1. Ca3Cd2Se4Te (Cm): r2SCAN+D3(BJ) (remark: doubtful: it includes the strain energy of another functional's geometry) ΔE_mix vs. I4/m Ca5Se4Te and I4/m Cd5Se4Te 15.57 meV per atom